Simulation summary

At the harmonic transition-state theory on RPBE//rev-vdW-DF2 level, the reaction CH3CHNCH3* → CH3CNCH3* + H* on Al/Rh-terminated RhAl(110) shows a log10 k$_{fwd}$ (s⁻¹) at 200 °C of 12.1, a log10 k$_{fwd}$ (s⁻¹) at 300 °C of 12.3, a log10 k$_{fwd}$ (s⁻¹) at 400 °C of 12.5, a log10 of the reverse reaction rate per site in s⁻¹ at unit coverages and 300 °C of 6.1 and a log10 of the reaction probability per incident gas molecule at 300 °C of -7.0.
According to harmonic transition-state theory on RPBE//rev-vdW-DF2, CHNC(CH$_3$)NC* dissociation into CH$_3$C(N)NC* and CH* on the Al/Co-terminated CoAl(110) surface has a log10 k$_{fwd}$ (s⁻¹) at 200 °C of 1.0, a log10 k$_{fwd}$ (s⁻¹) at 300 °C of 3.0 and a log10 k$_{fwd}$ (s⁻¹) at 400 °C of 4.4.
At the harmonic transition-state theory on RPBE//rev-vdW-DF2 level, the reaction CH$_3$C(C)C(CH$_2$)(CH$_3$)O* + O* → CH$_3$C(C)C(CH)(CH$_3$)O* + OH* on the Ru(0001) surface shows a log10 of the site-normalized forward rate constant in s⁻¹ at unit coverages, 200 °C of -3.2, a log10 of the site-normalized forward rate constant in s⁻¹ at unit coverages, 300 °C of -0.3, a log10 of the site-normalized forward rate constant in s⁻¹ at unit coverages, 400 °C of 1.7 and a log10 of the reverse reaction rate per site in s⁻¹ at unit coverages and 300 °C of 4.0.
According to harmonic transition-state theory on rev-vdW-DF2, the reaction Ti(Cp)* + H* → Ti* + CpH* on Al-terminated γ-TiAl(110) (remark: this method missed its lab check on barriers; only an estimate, as no saddle converged) has a log10 of the site-normalized forward rate constant in s⁻¹ at unit coverages, 200 °C of -18.7, a log10 of the site-normalized forward rate constant in s⁻¹ at unit coverages, 300 °C of -13.1, a log10 of the site-normalized forward rate constant in s⁻¹ at unit coverages, 400 °C of -9.1 and a log10 of the reverse reaction rate per site in s⁻¹ at unit coverages and 300 °C of 11.3.
At the harmonic transition-state theory on r²SCAN+rVV10//rev-vdW-DF2 level, the reaction Mo(C6H6)* + O* → Mo* + cyclo[CH(O)CHCHCHCHCH]* on Mo(111) (remark: the same calculation in rev-vdW-DF2 missed its lab check on barriers; the saddle is only one stage's, and another may be higher; DFT didn't follow the whole path) shows a log10 of the site-normalized forward rate constant in s⁻¹ at unit coverages, 200 °C of -7.3, a log10 of the site-normalized forward rate constant in s⁻¹ at unit coverages, 300 °C of -4.0, a log10 of the site-normalized forward rate constant in s⁻¹ at unit coverages, 400 °C of -1.7 and a log10 of the reverse reaction rate per site in s⁻¹ at unit coverages and 300 °C of 10.8.
According to harmonic transition-state theory on optB88-vdW//rev-vdW-DF2, the reaction Ir(MeCp)(cod)* → Ir(cod)* + (MeCp)* on Ir(111) (cod: 1,5-cyclooctadiene) (remark: the same calculation in rev-vdW-DF2 missed its lab check on barriers; the saddle is mainly another motion than the bond's breaking) has a log10 k$_{fwd}$ (s⁻¹) at 200 °C of 4.8, a log10 k$_{fwd}$ (s⁻¹) at 300 °C of 6.3, a log10 k$_{fwd}$ (s⁻¹) at 400 °C of 7.4, a log10 of the reverse reaction rate per site in s⁻¹ at unit coverages and 300 °C of -16.6 and a log10 of the reaction probability per incident gas molecule at 300 °C of -0.1.
At the harmonic transition-state theory on optB88-vdW//rev-vdW-DF2 level, the reaction Al(Me-amd)* → Al* + Me-amd* on Rh(111) (Me-amd: N,N'-dimethylacetamidinate) (remark: the same calculation in rev-vdW-DF2 missed its lab check on barriers) shows a log10 k$_{fwd}$ (s⁻¹) at 200 °C of 2.0, a log10 k$_{fwd}$ (s⁻¹) at 300 °C of 3.4, a log10 k$_{fwd}$ (s⁻¹) at 400 °C of 4.4 and a log10 of the reverse reaction rate per site in s⁻¹ at unit coverages and 300 °C of 10.3.
At the harmonic transition-state theory on RPBE//rev-vdW-DF2 level, the reaction Ru(cyclo[C(CHCH3)CHCHCHCH])* → Ru* + cyclo[C(CHCH3)CHCHCHCH]* on Al-terminated RuAl(100) precovered with 7.4 Al per nm² (slab cell with a surface area of 1.07 nm²) (remark: a lower path, on which other bonds change too, may exist; only an estimate, as no saddle converged) shows a log10 k$_{fwd}$ (s⁻¹) at 200 °C of -7.0, a log10 k$_{fwd}$ (s⁻¹) at 300 °C of -3.4 and a log10 k$_{fwd}$ (s⁻¹) at 400 °C of -0.9.
According to harmonic transition-state theory on r²SCAN+rVV10//rev-vdW-DF2, the elementary step SiClI$_3$* → SiClI$_2$* + I* on the Si-terminated (011) surface of MnP-type RhSi (axes b < a < c) (remark: the same calculation in rev-vdW-DF2 missed its lab check on barriers; a reactant or product has no intact minimum; further bonds break past the saddle) has a log10 k$_{fwd}$ (s⁻¹) at 200 °C of 11.9, a log10 k$_{fwd}$ (s⁻¹) at 300 °C of 12.0, a log10 k$_{fwd}$ (s⁻¹) at 400 °C of 12.1 and a log10 of the reaction probability per incident gas molecule at 300 °C of 0.0.
At the harmonic transition-state theory on rev-vdW-DF2 level, the reaction COH* → OH* + C* on Sc/Si-terminated ScSi(010) (axes c < a < b) (remark: this method missed its lab check on barriers; the program warned about an electronic state; no saddle, as the path falls straight to the products) shows a log10 k$_{fwd}$ (s⁻¹) at 200 °C of 12.4, a log10 k$_{fwd}$ (s⁻¹) at 300 °C of 12.4 and a log10 k$_{fwd}$ (s⁻¹) at 400 °C of 12.4.
According to harmonic transition-state theory on r²SCAN+rVV10//rev-vdW-DF2, the dissociation of adsorbed AlH$_2$Cl into adsorbed AlHCl and H on W(110) (remark: the same calculation in rev-vdW-DF2 missed its lab check on barriers) has a log10 k$_{fwd}$ (s⁻¹) at 200 °C of 13.0, a log10 k$_{fwd}$ (s⁻¹) at 300 °C of 13.0, a log10 k$_{fwd}$ (s⁻¹) at 400 °C of 13.0, a log10 of the reverse reaction rate per site in s⁻¹ at unit coverages and 300 °C of 10.9 and a log10 of the reaction probability per incident gas molecule at 300 °C of 0.0.
At the harmonic transition-state theory on RPBE//rev-vdW-DF2 level, the dissociation of adsorbed CHC(C)NH$_2$ into adsorbed CC(C)NH$_2$ and H on Co(0001) shows a log10 k$_{fwd}$ (s⁻¹) at 200 °C of 6.4, a log10 k$_{fwd}$ (s⁻¹) at 300 °C of 7.6, a log10 k$_{fwd}$ (s⁻¹) at 400 °C of 8.5 and a log10 of the reverse reaction rate per site in s⁻¹ at unit coverages and 300 °C of 8.4.